an IrKCs2F6(110) slab (#225) (12.8 Å thin film) was studied in WC, where its valence band maximum below the vacuum level equals 3.61 eV. Within vdW-DF3-opt2, a Rh2LaP2(100) slab (#129) (8.3 Å thin film) is found to have a theoretical E_gap of 0.00 eV. Within r2SCAN+SOC, the (001) surface of TaV2Si6 (C222) (19.2 Å film) is found to have a specific surface energy of 2.29 J/m^2. Within MACE-MPA-0 (machine-learned potential), Ti3Ge2 (#127) is found to have a V/N of 16.0 Å³/atom. an Al5Pd6(001) slab (#71) (19.3 Å thin film) was studied in HISS, where its vacuum work function equals 4.83 eV. Ti2HfSb (#63) was studied in MS1, where its near-Fermi-level density of states (DOS, window half-width ≈ 0.2 eV) equals 0.753 states/eV per atom. an AlAu2Ti5(100) slab (#139) (4.0 Å thin film) was studied in HSEsol, where its theoretical E_gap equals 0.00 eV. A (010) film of MoTaSi (approximately 12 Å in thickness, {100}-oriented in the parent tetragonal frame, titanium in place of the outermost tantalum) was studied in PBEsol+DMFT, where its long-time d-shell moment in the paramagnet (maximum over sites) equals 0.412 μB, its max. d-shell μ_inst equals 1.847 μB and its quasiparticle mass enhancement equals 1.189. Within PBEsol, neutral antisite barium on the bismuth sublattice (Ba_Bi) in Bi3Au3Ba (#176) (28-atom supercell, elemental reference states) is found to have a defect formation enthalpy ΔHf of -1.52 eV. a Ru2Cr(010) slab (#62) (6.0 Å thin film) was studied in r²SCAN (remark: doubtful), where its net spin moment equals 0.31 μB/atom. Within PBEsol, an InY3Mg2(110) slab (#123) (10.6 Å thin film) is found to have a specific surface energy of 1.08 J/m^2. A thallium-for-gallium substitution (Tl_Ga) in chalcopyrite copper gallium selenide (#122) (substitution level 1/8) was studied in SevenNet-l3i5 (machine-learned potential), where its energy of substitution equals 1.15 eV. A copper-for-aluminum substitution (Cu_Al) (6-fold site) in delta-Ni2Al3 (#164) (substitution level 1/18) was studied in AM05, where its near-Fermi-level density of states (DOS, window half-width ≈ 0.4 eV) equals 0.342 states/eV per atom. Within PBEsol, a (100) film of SrAuBi2 (about 7 Å thick (on the ordered crystal's own axes), with Ba for the outermost Sr) is found to have a vacuum work function of 3.17 eV. Si2OSe3 (C2/m) was studied in r2SCAN+D3(BJ), where its formation energy per atom equals -0.95 eV per atom. Within r²SCAN, Ga4CaO7 (#15) is found to have a formation energy per atom of -2.31 eV per atom. Within revTPSS, a silver-for-rhodium substitution (Ag_Rh) (site 2 of 2) in Rh3Ir5 (#123) (16.7% Ag-doped) is found to have a near-Fermi-level density of states (DOS, window half-width ≈ 0.4 eV) of 1.132 states/eV per atom. RhTa8 (#139) was studied in PET-OMat-S (machine-learned potential), where its formation energy per atom equals -0.15 eV per atom. A neutral Pd vacancy (site 3 of 5) in WPd12Sn3 (P4/mmm) (32-atom cell, from the pure elements) was studied in MACE-MPA-0 (machine-learned potential), where its defect formation enthalpy ΔHf equals 1.19 eV. A neutral interstitial oxygen atom (O_i) in AlTa3B8 (#191) (calculated in a cell of 48 atoms) was studied in PBEsol, where its near-Fermi-level density of states (DOS, window half-width ≈ 0.4 eV) equals 0.228 states/eV per atom. a GaCuPt2(100) slab (#139) (6.0 Å thin film) was studied in HISS+SOC (remark: doubtful: the k-mesh, or the interpolation on it, may be too coarse), where its vacuum work function equals 4.96 eV. Sb substituting for Se in Te2Se (R3m) (1 in 16) was studied in r2SCAN+D3(BJ), where its energy of substitution equals 0.89 eV. A palladium-for-copper substitution (Pd_Cu) in Al3CuNb2 (#194) (25% Pd-doped) was studied in rev-vdW-DF2, where its near-Fermi-level density of states (DOS, window half-width ≈ 0.4 eV) equals 0.388 states/eV per atom. Within HSE06, KTO (KTaO3) (#65) is found to have a theoretical widest gap in the density of states around EF of 3.582 eV and a theoretical E_LUMO − E_HOMO of 3.582 eV. In the lab, KTaO3 (Pm-3m) shows a band gap of 3.5 eV (n-type). Within PBEsol, Rh2Mg2Sr (#139) is found to have a near-Fermi-level density of states (DOS, window half-width ≈ 0.4 eV) of 0.563 states/eV per atom. Neutral antisite copper on the palladium sublattice (Cu_Pd) in InCu2Pd (#123) (32-atom supercell, elemental reference states) was studied in HSE06 (remark: doubtful: it includes the strain energy of another functional's geometry), where its defect formation enthalpy ΔHf equals 1.19 eV. SrZnSi (P63/mmc) was studied in r²SCAN (remark: doubtful: the average over energy may be far from the value at the Fermi level itself, and can even change the other way), where its near-Fermi-level density of states (DOS, window half-width ≈ 0.4 eV) equals 0.222 states/eV per atom. Neutral antisite tantalum on the niobium sublattice (Ta_Nb) (site 1 of 5) in V2Nb5TaC4 (#6) (24-atom supercell, elemental reference states) was studied in MACE-MPA-0 (machine-learned potential), where its defect formation enthalpy ΔHf equals -0.21 eV. Within r²SCAN, SrPt4Sb4P2 (Cc) (remark: doubtful: the gap is so narrow that the bands may be inverted) is found to have a reciprocal of the direction-averaged inverse hole effective mass of 0.285 mₑ. Within r2SCAN+SOC, a gold-for-iridium substitution (Au_Ir) in Ir3Zr5 (#193) (16.7% Au-doped) is found to have a near-Fermi-level density of states (DOS, window half-width ≈ 0.4 eV) of 0.845 states/eV per atom. Within AM05, a Zn5Cu4(110) slab (#139) (11.2 Å thin film) (remark: doubtful) is found to have a near-Fermi-level density of states (DOS, window half-width ≈ 0.2 eV) of 0.242 states/eV per atom. a Ga2CdGeO6(001) slab (#15) (5.2 Å thin film) was studied in PBEsol, where its valence band maximum below the vacuum level equals 6.84 eV.